elementary step CH₃C(CH)CH₂* → CH₃CCH₂* + CH* on TiN(100) with mixed N/Ti termination by optB88-vdW//rev-vdW-DF2 (remark: not checked against measurements) => reaction energy (each species adsorbed separately) 1.16 eV